Computed values

- Ta(NH₃)I₃* → Ta(NH₂)(HI)I₂* on the N-terminated ε-TaN(101̄1) surface: harmonic transition-state theory on rev-vdW-DF2 (remark: this method missed its lab check on barriers; only an estimate, as no saddle converged) 200 °C forward rate constant, log10(k/s⁻¹) -8.4, 300 °C forward rate constant, log10(k/s⁻¹) -4.5, 400 °C forward rate constant, log10(k/s⁻¹) -1.7, decadic logarithm of the backward rate coefficient in s⁻¹ at 300 °C 6.7
- *SiH₂N(CH₃)₂ → *SiHN(CH₃)₂ + *H on t-MoSi₂(112) (tetragonal phase, Si-terminated): harmonic transition-state theory on r²SCAN+rVV10//rev-vdW-DF2 (remark: the same calculation in rev-vdW-DF2 missed its lab check on barriers) 200 °C forward rate constant, log10(k/s⁻¹) 5.9, 300 °C forward rate constant, log10(k/s⁻¹) 7.2, 400 °C forward rate constant, log10(k/s⁻¹) 8.1
- the reaction SiHCl2* → SiHCl* + Cl* on Si-terminated tetragonal WSi2(112): harmonic transition-state theory on RPBE//rev-vdW-DF2 (remark: the surface itself rearranges) 200 °C forward rate constant, log10(k/s⁻¹) 6.0, 300 °C forward rate constant, log10(k/s⁻¹) 7.1, 400 °C forward rate constant, log10(k/s⁻¹) 7.8, log10 of the reverse reaction rate per site in s⁻¹ at unit coverages and 300 °C 4.7
- CCCCC* → CCC* + C2* on Al/Rh-terminated RhAl(110): harmonic transition-state theory on r²SCAN+rVV10//rev-vdW-DF2 (remark: the same calculation in rev-vdW-DF2 missed its lab check on barriers) 200 °C forward rate constant, log10(k/s⁻¹) -4.2, 300 °C forward rate constant, log10(k/s⁻¹) -1.3, 400 °C forward rate constant, log10(k/s⁻¹) 0.7, log10 of the reverse reaction rate per site in s⁻¹ at unit coverages and 300 °C 1.5
- Al(CH₃)₂(a) + RuOF₄(a) → Al(CH₃)₂F(a) + RuOF₃(a) on a Ru(0001) surface: harmonic transition-state theory on RPBE//rev-vdW-DF2 (remark: no saddle, as the path falls straight to the products; a reactant or product has no intact minimum; further bonds break past the saddle) base-10 logarithm of the per-site forward rate constant in s⁻¹ at 200 °C and unit coverages 12.6, base-10 logarithm of the per-site forward rate constant in s⁻¹ at 300 °C and unit coverages 12.6, base-10 logarithm of the per-site forward rate constant in s⁻¹ at 400 °C and unit coverages 12.6
- OSiO* dissociation to SiO* + O* on the CoAl(110) surface exposing both Al and Co: harmonic transition-state theory on RPBE//rev-vdW-DF2 200 °C forward rate constant, log10(k/s⁻¹) 5.0, 300 °C forward rate constant, log10(k/s⁻¹) 6.4, 400 °C forward rate constant, log10(k/s⁻¹) 7.3, log10 of the reverse reaction rate per site in s⁻¹ at unit coverages and 300 °C 10.2
- the reaction MoOCl* → MoO* + Cl* on Mo(111): harmonic transition-state theory on optB88-vdW//rev-vdW-DF2 (remark: the same calculation in rev-vdW-DF2 missed its lab check on barriers) 200 °C forward rate constant, log10(k/s⁻¹) 9.3, 300 °C forward rate constant, log10(k/s⁻¹) 9.9, 400 °C forward rate constant, log10(k/s⁻¹) 10.3, log10 of the reverse reaction rate per site in s⁻¹ at unit coverages and 300 °C 9.9
- reaction Ti(CH3CH(CH2)CH3)(N(CH3)2)2Cl* → Ti(N(CH3)2)2Cl* + CH3CH(CH2)CH3* on Al-terminated γ-TiAl(110): harmonic transition-state theory on r²SCAN+rVV10//rev-vdW-DF2 (remark: the same calculation in rev-vdW-DF2 missed its lab check on barriers; the energy of spin polarization is rev-vdW-DF2's; the program warned about an electronic state; the slab's lower magnetic state isn't used) 200 °C forward rate constant, log10(k/s⁻¹) 7.8, 300 °C forward rate constant, log10(k/s⁻¹) 8.8, 400 °C forward rate constant, log10(k/s⁻¹) 9.5, log10 of the reverse reaction rate per site in s⁻¹ at unit coverages and 300 °C 4.2
- bond scission in CH₃OH* giving CH₃* and OH* on C49-TiSi₂(021) terminated by Si atoms (lattice constants a < c < b): harmonic transition-state theory on r²SCAN+rVV10//rev-vdW-DF2 (remark: the same calculation in rev-vdW-DF2 missed its lab check on barriers; a structure isn't fully relaxed; a lower path, on which other bonds change too, may exist) 200 °C forward rate constant, log10(k/s⁻¹) 8.6, 300 °C forward rate constant, log10(k/s⁻¹) 9.5, 400 °C forward rate constant, log10(k/s⁻¹) 10.1, log10 of the reverse reaction rate per site in s⁻¹ at unit coverages and 300 °C -12.1, log10 of the reactive sticking coefficient at 300 °C -1.9
- transfer of the cyclo-CCHCHCHCH ligand from the Ir adatom of Ir(cyclo-CCHCHCHCH)* to the Ir(111) surface: harmonic transition-state theory on rev-vdW-DF2 (remark: this method missed its lab check on barriers) 200 °C forward rate constant, log10(k/s⁻¹) 2.7, 300 °C forward rate constant, log10(k/s⁻¹) 4.5, 400 °C forward rate constant, log10(k/s⁻¹) 5.8, log10 of the reverse reaction rate per site in s⁻¹ at unit coverages and 300 °C 9.4
- cyclo[CH(SiI₂)CHCHCHCH]* -> (Cp)* + SiI₂* on Si-terminated NiSi₂(111): harmonic transition-state theory on RPBE//rev-vdW-DF2 (remark: a reactant or product has no intact minimum) 200 °C forward rate constant, log10(k/s⁻¹) -1.7, 300 °C forward rate constant, log10(k/s⁻¹) 0.9, 400 °C forward rate constant, log10(k/s⁻¹) 2.8
- the reaction Ir(CH3)(CO)3* → Ir(CO)3* + CH3* on Al/Ir-terminated IrAl(110): harmonic transition-state theory on rev-vdW-DF2 (remark: this method missed its lab check on barriers) 200 °C forward rate constant, log10(k/s⁻¹) 2.8, 300 °C forward rate constant, log10(k/s⁻¹) 4.6, 400 °C forward rate constant, log10(k/s⁻¹) 5.9, log10 of the reverse reaction rate per site in s⁻¹ at unit coverages and 300 °C 1.9